When P_O in monoclinic HfO2 (O site surrounded by 3 Hf atoms averaging 2.08 Å away, m_tot(q = +3) = 0 μB, m_tot(q = +2) = 1 μB, q = +3 not in its ground-state configuration) is calculated with HISS + one-dimensional multiphonon theory with HSE06 coupling (remark: it has rearranged away from the named sites; one charge is never the lowest (negative U); one vibration describes it poorly; other routes probably dominate; depends on where the coupling is taken; such values missed their lab check badly, and real capture can be far faster), the direct multiphonon electron capture cross-section at 300 K, charge state +3 is 1.1e-18 cm².